crystal, space group, system, functional, result, experiment
Ge3Te2, No. 164, -, r2SCAN+rVV10, density 5.59 g/cm³; energy above competing phases 134 meV/atom; cohesive energy 3.36 eV/atom; states at Fermi level 0.08 per eV per atom, -
Al2PN, No. 122, "temperature: 300, grain: 20", r²SCAN, lattice thermal conductivity in its best direction at 300 K by the Boltzmann equation in r2SCAN 71.53 W/(m K); mean lattice thermal conductivity with one isotope of each element at 300 K by the Boltzmann equation in r2SCAN 69.98 W/(m K); share of the heat-carrying phonons' scattering that is by four-phonon collisions at 300 K by the Boltzmann equation in r2SCAN 3.0 %; free path beyond which half of the heat is carried at 300 K by the Boltzmann equation in r2SCAN 187.9 nm; lattice thermal conductivity along a at 300 K by the Boltzmann equation in r2SCAN 71.53 W/(m K); lattice thermal conductivity along b at 300 K by the Boltzmann equation in r2SCAN 71.53 W/(m K), -
Y3Ge6N11, No. 100, -, r2SCANh, "electronic permittivity 5.06; lowest optical vibration at Γ -144 cm⁻¹; highest vibration at Γ, with the longitudinal shift 1069 cm⁻¹", -
NiPdO2, No. 47, -, HSE06, calculated band gap 0.9 eV, -
Na7Ca2Pd, No. 63, -, r²SCAN, volume 35 Å³/atom, -
LiB3O5, No. 4, -, r²SCAN, density 3.03 g/cm³; energy above competing phases 158 meV/atom; cohesive energy 6.25 eV/atom, LiB3O5 (Pna21): density 2.474 g/cm³ (single crystal)
BeCd2ZnAs8, C222, (001) surface, r2SCAN+rVV10, surface energy 0.5 J/m2, -
Si7S4, No. 121, -, r²SCAN, bulk modulus 47 GPa, -
AgP2, No. 14, -, HSE06, calculated band gap 1.2 eV, -
SrTa4O11, P6322, (10-10) surface, r²SCAN, surface energy 1.2 J/m2, -
ZnGa4Se5, No. 63, -, HSE06+D3, magnetic moment 0.0 μB/atom, -
Pa2PbC, No. 164, -, r²SCAN, formation energy -0.4 eV/atom, -